Computed values

BaCaNb2O6 (barium calcium niobium oxide) (Fm-3m) was studied in DFT (PBEsol) (remark: without LO-TO splitting), where its maximum zone-center phonon frequency (no LO-TO splitting) equals 753 cm-1.
InBNAs (R3m) was studied in PET-OMat-S (machine-learned potential), where its cell volume per atom equals 15.3 Å3/atom.
Within DFT (r2SCAN), intermetallic Au3Ga (Pm-3m) is found to have a formation enthalpy of -0.02 eV/atom.
Within LAK, intermetallic Cu2GaAl2 (P3m1) is found to have a density of states N(E) averaged over approximately E_F ± 0.2 eV of 0.245 states/eV per atom.